Computed values

According to RPBE//rev-vdW-DF2, CH3NH2_ads → CH2NH2_ads + H_ads on silicon-terminated NbSi2(10-12) (remark: the surface itself rearranges) has an activation barrier from the adsorbed reactant of 1.59 eV.